DFT results

K3 Pu1 Sb2 Se6 (#12) | r2SCAN+rVV10 | shortest Sb–Se bond length 2.90 angstrom | shortest Pu–Se bond length 2.93 angstrom | shortest K–Se bond length 3.25 angstrom
Au1 Cu1 Ni1 Pd1 (#119) | DFT-r2SCAN | site-projected magnetic moment of Au 0.04 μ_B